First-principles data

crystal & space group & system & method & remark & isotropic part of the ¹⁸⁹Os hyperfine tensor [MHz] \\
\hline
baddeleyite-type HfO$_2$ & - & Os$_{Hf}$ center, charge 0, spin 1, about C1 symmetry, nucleus: Os with 6 O at 1.94 to 2.17 Å, part of the defect and with the most spin & DD-PBE0 on HSE06 geometries & transition-metal guests' couplings missed their lab check; much of the isotropic part may be the PAW potential's error; the PAW potential made test molecules' isotropic parts too large; the orbital term is left out, and may be large; the isotropic part lacks core polarization & -323 \\
wurtzite OZn & P6$_3$mc & Os$_{Zn}$ center, charge +3, spin 1/2, about Cs symmetry, nucleus: Os with 5 O at 1.79 to 2.07 Å, part of the defect and with the most spin & DD-PBE0 on HSE06 geometries & transition-metal guests' couplings missed their lab check; much of the isotropic part may be the PAW potential's error; the PAW potential made test molecules' isotropic parts too large; the orbital term is left out, and may be large; the isotropic part lacks core polarization & -333 \\